First-principles data

fluorinated MgO(111), with 13.1 bridging F per nm², surface Mg atom (bonded to 3 F and 2 O, and to O of the adsorbate; 0.6 Å below the adsorbate-free surface's top heavy atom; one of 3 alike) beside adsorbed atomic O, coverage = 1.09/nm2
functional: r²SCAN+rVV10
remark: a bond of the surface opens
shortest bond length Mg-F: 1.90 Å
longest bond length Mg-F: 2.04 Å
bond length Mg-O: 2.21 Å
bond length Mg-O (to the adsorbate): 1.93 Å